Computed values

PBEsol+DMFT run on tetragonal Ga4Co5Fe (P4/mmm, tetragonal), (100) plane strained biaxially by +0.8% finished: largest screened d-shell local moment in the paramagnetic phase = 2.516 μ_B, highest instantaneous on-site magnetic moment of the d electrons = 2.741 μ_B
PBEsol+DMFT run on tetragonal MoHf3C4 (I4/mmm, tetragonal) finished: largest screened d-shell local moment in the paramagnetic phase = 0.173 μ_B, highest instantaneous on-site magnetic moment of the d electrons = 1.749 μ_B, quasiparticle mass enhancement 1/Z = 1.063
PBEsol+DMFT run on tetragonal V5S4 (I4/m, tetragonal), +0.5% strain applied along the [001] axis finished: largest screened d-shell local moment in the paramagnetic phase = 0.249 μ_B, highest instantaneous on-site magnetic moment of the d electrons = 1.860 μ_B, quasiparticle mass enhancement 1/Z = 1.320
PBEsol+DMFT run on trigonal Cr3Nb3C2N4 (P3m1, trigonal) finished: largest screened d-shell local moment in the paramagnetic phase = 2.745 μ_B, highest instantaneous on-site magnetic moment of the d electrons = 3.004 μ_B
PBEsol+DMFT run on Pb2TiBiSe6 (R-3), -2% biaxial strain in the (0001) plane finished: largest screened d-shell local moment in the paramagnetic phase = 0.000 μ_B, highest instantaneous on-site magnetic moment of the d electrons = 1.476 μ_B, quasiparticle mass enhancement 1/Z = 1.008
PBEsol+DMFT run on tetragonal GaNiSe2 (P-4m2, tetragonal), 1.5 GPa finished: largest screened d-shell local moment in the paramagnetic phase = 0.885 μ_B, highest instantaneous on-site magnetic moment of the d electrons = 1.035 μ_B
PBEsol+DMFT run on tetragonal FeCs2F5 (P4/mmm, tetragonal), with the lattice vectors of Rb2FeF5 finished: largest screened d-shell local moment in the paramagnetic phase = 4.792 μ_B, highest instantaneous on-site magnetic moment of the d electrons = 4.811 μ_B
PBEsol+DMFT run on orthorhombic Mn2ScB6 (Immm, orthorhombic) finished: largest screened d-shell local moment in the paramagnetic phase = 0.554 μ_B, highest instantaneous on-site magnetic moment of the d electrons = 1.944 μ_B, quasiparticle mass enhancement 1/Z = 1.648
PBEsol+DMFT run on orthorhombic V2SrO5 (Pmmn, orthorhombic) finished: largest screened d-shell local moment in the paramagnetic phase = 0.987 μ_B, highest instantaneous on-site magnetic moment of the d electrons = 1.577 μ_B
PBEsol+DMFT run on hexagonal PdSrAs (P-6m2, hexagonal) finished: largest screened d-shell local moment in the paramagnetic phase = 0.023 μ_B, highest instantaneous on-site magnetic moment of the d electrons = 0.651 μ_B, quasiparticle mass enhancement 1/Z = 1.015
PBEsol+DMFT run on tetragonal Al4Co5Mn (P4/mmm, tetragonal), 5 GPa finished: largest screened d-shell local moment in the paramagnetic phase = 3.165 μ_B, highest instantaneous on-site magnetic moment of the d electrons = 3.405 μ_B
PBEsol+DMFT run on trigonal Mo2ZrSe4Te2 (P3m1, trigonal) finished: largest screened d-shell local moment in the paramagnetic phase = 0.392 μ_B, highest instantaneous on-site magnetic moment of the d electrons = 1.911 μ_B, quasiparticle mass enhancement 1/Z = 1.134
PBEsol+DMFT run on tetragonal Ni2PtFeMn2 (P4mm, tetragonal) finished: largest screened d-shell local moment in the paramagnetic phase = 3.616 μ_B, highest instantaneous on-site magnetic moment of the d electrons = 3.762 μ_B
PBEsol+DMFT run on Mg4FeSTe4 (I-4) finished: largest screened d-shell local moment in the paramagnetic phase = 3.855 μ_B, highest instantaneous on-site magnetic moment of the d electrons = 3.879 μ_B
PBEsol+DMFT run on TiPt2Al (P4/mmm) finished: largest screened d-shell local moment in the paramagnetic phase = 0.306 μ_B, highest instantaneous on-site magnetic moment of the d electrons = 1.644 μ_B, quasiparticle mass enhancement 1/Z = 1.187
PBEsol+DMFT run on rhombohedral NiPt3S8 (R-3m, rhombohedral) finished: largest screened d-shell local moment in the paramagnetic phase = 0.033 μ_B, highest instantaneous on-site magnetic moment of the d electrons = 1.110 μ_B